First-principles data

[PBE] SnGe3 (No. 31) (remark: doubtful): density of states within about 0.2 eV of the Fermi energy = 0.050 states/eV per atom
[PBEsol] Al4Cu2CoIr (No. 35), Pd substitutional on Cu, 1/8 substitution: substitutional energy = -1.1 eV
[PBEsol] Ta3Nb2VC3 (P3m1), Hf substituting for Nb (site 1 of 2), 1 in 8: lattice constant a = 3.076 Å, c lattice constant = 14.59 Å, average distance from the dopant site to its 3 nearest neighbors = 2.230 Å, relative change in mean atomic volume = 0.529 %
[SCAN] HgCd2STe2 (No. 44), (010) facet, 8.9 Å slab (remark: doubtful: it includes the strain energy of another functional's geometry): specific surface energy = 0.2 J/m2